{"compound": "Nb2 Se4 V1", "space_group": "P2_1/m, monoclinic", "method": "DFT-r2SCAN", "largest atomic moment [μB]": 1.89, "magnetisation [T]": 0.00, "size of the spin polarisation at Fermi level [%]": 0.00, "lead of parallel spins over the best other order [meV per magnetic atom]": -76}